Calculated properties

Crystal & Space group & System & Method & Remark & Result \\
\hline
defect chalcopyrite CoGa$_2$S$_4$ & - & - & r²SCAN & - & formation energy per atom -0.77 eV per atom \\
PtNO$_2$F$_6$ & Cmmm & 4.5 GPa & r²SCAN+D3(BJ) & doubtful: two programs disagree under rVV10 & lattice parameter a 6.220 angstrom \\